Computed values

With MACE-MPA-0 (machine-learned potential), we obtain for Pt2ZnBaO6 in Amm2 (remark: without LO-TO splitting) a maximum zone-center phonon frequency (no LO-TO splitting) of 631 cm^-1.

With DFT-PBEsol, we obtain for BaPbS2 in Pm (on the lattice of BaSnS2) (remark: without LO-TO splitting) a maximum zone-center phonon frequency (no LO-TO splitting) of 252 cm^-1.

With PET-OMAD-S (machine-learned potential), we obtain for RhAuMg2 in P4/mmm (remark: without LO-TO splitting) a maximum zone-center phonon frequency (no LO-TO splitting) of 314 cm^-1.

Calculations on Ag10PtAu in Fmmm (+3% biaxial strain in the (100) plane) with DFT-PBEsol (remark: without LO-TO splitting) yield a maximum zone-center phonon frequency (no LO-TO splitting) of 183 cm^-1.